Calculated properties

1. gas-phase dissociative electron attachment e⁻ + Sn(acac) → Sn⁻ + acac, acac: acetylacetonato: PBE0-D3(BJ)//ωB97X-D3(BJ) (remark: not checked against measurements) thermodynamic energy threshold E_thr at 0 K 2.29 eV
2. gas-phase dissociative electron attachment e⁻ + TiCl3(NHtBu) → TiCl3 + NHtBu⁻: r2SCAN-D4//ωB97X-D3(BJ) (remark: not checked against measurements) thermodynamic energy threshold E_thr at 0 K 2.80 eV
3. the gas-phase dissociative ionization e⁻ + GaMe2(dmae) → GaMe(dmae) + CH3⁺ + 2 e⁻, dmae: 2-dimethylaminoethoxo: PBE0-D3(BJ)//ωB97X-D3(BJ) (remark: not checked against measurements) thermodynamic energy threshold E_thr at 0 K 13.18 eV
4. the gas-phase dissociative electron attachment e⁻ + CF2=CFCH=CH2 → CF2CFCHCH⁻ + H, parent molecule: 1,1,2-trifluoro-1,3-butadiene: B2GP-PLYP-D3(BJ)//ωB97X-D3(BJ) (remark: not checked against measurements) thermodynamic energy threshold E_thr at 0 K 3.37 eV